an adlayer of HfCp on Si-terminated HfSi(210) (axes b < c < a), 1.07 nm² cell | RPBE//rev-vdW-DF2 (remark: not checked against measurements) | mean formation energy per adsorbate (0.9 per nm², against Hf(s), CH4(g) and H2(g)): 5.72 eV | mean formation energy per adsorbate (2.8 per nm², against Hf(s), CH4(g) and H2(g)): 5.64 eV | mean formation energy per adsorbate (3.7 per nm², against Hf(s), CH4(g) and H2(g)): 5.88 eV | mean formation energy per adsorbate (4.7 per nm², against Hf(s), CH4(g) and H2(g)): 6.45 eV